DFT results

SmNiO3(121) slab (Pnma) by r2SCAN => *OH adsorption energy ΔE from r2SCAN -0.85 eV, *OOH adsorption energy ΔE from r2SCAN 2.44 eV, OH adsorption energy minus OOH adsorption energy with the r2SCAN meta-GGA functional -3.29 eV